Simulation summary

Formula  Symmetry  System  Theory  Remark  Result
AuCu3-type Pt$_{3}$Y  -  -  SCAN  -  density of electronic states g(E) within roughly 0.2 eV on either side of the Fermi level 0.658 states/eV per atom; ⟨v$_{F}$⟩ 4.384 10⁵ m/s
FeLaSi$_{3}$  I4mm, #107  -1.5% uniaxial strain along [110]  hybrid DFT (HSE06)  -  density of electronic states g(E) within roughly 0.2 eV on either side of the Fermi level 0.312 states/eV per atom
S$_{2}$Se$_{2}$Te$_{2}$Ti$_{3}$  P3m1, #156  -  r2SCAN+rVV10  -  density of electronic states g(E) within roughly 0.2 eV on either side of the Fermi level 0.330 states/eV per atom
AgSe  I4/m, #87  -  DFT-LDA  -  density of electronic states g(E) within roughly 0.2 eV on either side of the Fermi level 0.341 states/eV per atom
Cu$_{3}$GeTe$_{4}$  I-42m, #121  -  r2SCAN+rVV10  -  density of electronic states g(E) within roughly 0.2 eV on either side of the Fermi level 0.438 states/eV per atom
Al$_{5}$PtTi$_{4}$  P4/m, #83  +2.4% uniaxial strain along [001]  LAK  -  density of electronic states g(E) within roughly 0.2 eV on either side of the Fermi level 0.508 states/eV per atom
BaNi$_{3}$  R-3m, #166  -1.5% biaxial strain in the (0001) plane  DFT (PBEsol)  -  density of electronic states g(E) within roughly 0.2 eV on either side of the Fermi level 0.878 states/eV per atom; ⟨v$_{F}$⟩ 2.844 10⁵ m/s; elastic strain energy 7.079 meV per atom; mean in-plane normal stress in the tension-positive convention -4.096 GPa
C54 TiGe2  Fddd  +1% uniaxial strain along [100]  DFT (PBEsol)  -  density of electronic states g(E) within roughly 0.2 eV on either side of the Fermi level 0.355 states/eV per atom; elastic strain energy 0.970 meV per atom; axial stress under uniaxial loading (tensile positive) 2.111 GPa
AgAl$_{3}$Co$_{4}$  P3m1, #156  -  DFT (r2SCAN)  -  density of electronic states g(E) within roughly 0.2 eV on either side of the Fermi level 0.678 states/eV per atom; spin polarisation near the Fermi level -53.59 %; largest atomic spin magnetic moment 2.015 μB
BiBr2I  P63/mmc  -  WC  doubtful  density of electronic states g(E) within roughly 0.2 eV on either side of the Fermi level 0.854 states/eV per atom
Se$_{3}$Ti  Cmcm, #63  at 1 GPa  rev-vdW-DF2  -  density of electronic states g(E) within roughly 0.2 eV on either side of the Fermi level 0.255 states/eV per atom
AlLa$_{2}$Te  R-3m, #166  -  PBEsol+SOC  -  density of electronic states g(E) within roughly 0.2 eV on either side of the Fermi level 0.642 states/eV per atom
Ni$_{3}$Ti$_{2}$  Cmcm, #63  +3% uniaxial strain along [100], other dimensions held  SG4  -  density of electronic states g(E) within roughly 0.2 eV on either side of the Fermi level 0.796 states/eV per atom; elastic strain energy 8.753 meV per atom; axial stress under uniaxial loading (tensile positive) 7.865 GPa
Al$_{4}$RhScSn  P4/mmm, #123  +0.5% biaxial strain in the (100) plane  r2SCAN+SOC  -  density of electronic states g(E) within roughly 0.2 eV on either side of the Fermi level 0.300 states/eV per atom
CoPd$_{2}$Sn  F-43m, #216  -  DFT (PBEsol)  -  density of electronic states g(E) within roughly 0.2 eV on either side of the Fermi level 1.232 states/eV per atom; ⟨v$_{F}$⟩ 2.587 10⁵ m/s; spin polarisation near the Fermi level -64.64 %; largest atomic spin magnetic moment 1.264 μB
Au$_{3}$Ca$_{2}$In$_{2}$Pd  P3m1, #156  -1% biaxial strain in the (0001) plane  TM  -  density of electronic states g(E) within roughly 0.2 eV on either side of the Fermi level 0.481 states/eV per atom
Bi$_{4}$PSc$_{5}$  Immm, #71  -  DFT (PBEsol)  -  density of electronic states g(E) within roughly 0.2 eV on either side of the Fermi level 0.251 states/eV per atom
Y2Al3Si2  C2/m  -  LDA (VWN)  -  density of electronic states g(E) within roughly 0.2 eV on either side of the Fermi level 0.302 states/eV per atom
AlCo$_{7}$  Fm-3m, #225  -  v2-sregTM  -  density of electronic states g(E) within roughly 0.2 eV on either side of the Fermi level 0.661 states/eV per atom; spin polarisation near the Fermi level -40.16 %; largest atomic spin magnetic moment 1.623 μB
Pd$_{3}$Sc$_{2}$Y  P4/mmm, #123  at 10 GPa  DFT (r2SCAN)  -  density of electronic states g(E) within roughly 0.2 eV on either side of the Fermi level 0.585 states/eV per atom
ordered IrPdSb$_{0.5}$As$_{0.5}$  P4mm, #99  -  hybrid DFT (HSE06)  -  density of electronic states g(E) within roughly 0.2 eV on either side of the Fermi level 0.117 states/eV per atom
Ag$_{2}$Al$_{4}$CuIr  P3m1, #156  -  vdW-DF-C09  -  density of electronic states g(E) within roughly 0.2 eV on either side of the Fermi level 0.222 states/eV per atom
Sb$_{2}$Te$_{3}$  R-3m, #166  +1.5% biaxial strain in the (10-10) plane  rev-vdW-DF2  -  density of electronic states g(E) within roughly 0.2 eV on either side of the Fermi level 0.260 states/eV per atom; elastic strain energy 2.273 meV per atom; mean in-plane normal stress in the tension-positive convention 0.836 GPa
Sc3AsSeS  Imm2  -1.5% biaxial strain in the (001) plane, other dimensions held  HSE12s  -  density of electronic states g(E) within roughly 0.2 eV on either side of the Fermi level 0.349 states/eV per atom
Ir$_{2}$Ti  Cmmm, #65  -  OFR2  -  density of electronic states g(E) within roughly 0.2 eV on either side of the Fermi level 0.601 states/eV per atom
CoNiIn2  P3m1  -  DFT (PBEsol)  -  density of electronic states g(E) within roughly 0.2 eV on either side of the Fermi level 1.141 states/eV per atom; spin polarisation near the Fermi level -57.72 %; largest atomic spin magnetic moment 1.556 μB
Ta5Ti3  P4/mmm  -  DFT-LDA  -  density of electronic states g(E) within roughly 0.2 eV on either side of the Fermi level 1.888 states/eV per atom
F$_{6}$HgK$_{2}$  Fm-3m, #225  -  DFT (PBEsol)  -  density of electronic states g(E) within roughly 0.2 eV on either side of the Fermi level 0.874 states/eV per atom
Ag$_{2}$AlBaMg  I-4m2, #119  +0.5% uniaxial strain along [110]  vdW-DF-cx  -  density of electronic states g(E) within roughly 0.2 eV on either side of the Fermi level 0.550 states/eV per atom
ordered In$_{0.5}$Al$_{0.5}$P$_{0.25}$As$_{0.75}$  Cmmm, #65  at 2 GPa  LAK  -  density of electronic states g(E) within roughly 0.2 eV on either side of the Fermi level 0.427 states/eV per atom
Ru3ZnGe2  P4/mmm  at 9 GPa  DFT-LDA  -  density of electronic states g(E) within roughly 0.2 eV on either side of the Fermi level 0.701 states/eV per atom
BaFeLaMg$_{2}$  P4/mmm, #123  +2% biaxial strain in the (001) plane, other dimensions held  DFT (PBEsol)  -  density of electronic states g(E) within roughly 0.2 eV on either side of the Fermi level 0.948 states/eV per atom; elastic strain energy 4.981 meV per atom; mean in-plane normal stress in the tension-positive convention 1.405 GPa